DFT results

| crystal | space group | system | measured | method | remark | result |
|---|---|---|---|---|---|---|
| Sc2InN3 | I4/mmm | Al substituting for Sc, 1 in 10 | - | PBEsol | - | calculated widest DOS gap near the Fermi level EF 0.596 eV; calculated energy gap between occupied and unoccupied states 0.596 eV |
| ordered Sn0.5Si0.5O2 | Pc | - | - | r²SCAN | - | avg. distance from Si to its 4 NNs 1.620 Å |
| AlGaO3 | R-3 | Sn_Ga defect, 1 in 8 | - | PBEsol | - | substitutional energy 3.23 eV |
| TiNbSiGe | Cm | (010) surface, 7.2 Å film | - | PBE | - | surface formation energy 1.66 J/m2 |
| MgS6Zn5 | Cm | Cu_Zn defect (site 4 of 5), 1 in 15 | - | r²SCAN | - | net spin magnetization integrated over the cell 1 Bohr magnetons; maximum atom-resolved spin moment 0.379 Bohr magnetons |
| AuCu4(10-11) slab | R-3m | 9.2 Å film | - | vdW-DF-C09 | - | work function φ 4.72 eV |
| O7Sc2SiTi | Cm | - | - | rigid-ion Morse (force field) | - | average volume per atom 12.5 Å³ per atom |
| Hf4AlN3 | P63/mmc | neutral Hf-on-Al antisite, 48-atom cell | - | PBE | - | average DOS within approximately ±0.4 eV of the Fermi level 0.295 states/eV per atom |
| BiI6Sb | - | sheet | - | HSE06 | - | calculated energy gap 2.92 eV |
| Cl2CrH12IN4 | C2/m | I_Cl (q = 0) defect, 40-atom cell, from the pure elements | - | r²SCAN | doubtful: it includes the strain energy of another functional's geometry | formation energy 1.24 eV |
| GaInSSe | R3m | - | - | LDA | - | formation energy per atom -0.57 eV atom⁻¹ |
| CoIr3 | Pm-3m | - | - | PET-OMat-S (machine-learned potential) | - | Debye temperature from elastic constants 407.3 K |
| anatase (O2Ti) | - | (110) slab, 6.7 Å film | O2Ti (anatase, I41/amd): mean surface energy = 0.7 J/m² | PBE | doubtful: it includes the strain energy of another functional's geometry | surface formation energy 1.20 J/m2 |
| Pb6S3SeTe2(100) slab | C2/m | 13.2 Å film | - | PET-MAD-S 1.6 (machine-learned potential) | - | surface formation energy 0.27 J/m2 |
| CaSn | Cmcm | (010) surface, 11.3 Å film | - | LDA | - | average nearest-neighbour interatomic distance 3.041 Å; film thickness (nucleus to nucleus) 8.433 Å; minimum interatomic distance 2.901 Å |
| AgCrSeTe(11-20) slab | R3m | 7.5 Å film | - | PBEsol | - | calculated energy gap 0.00 eV |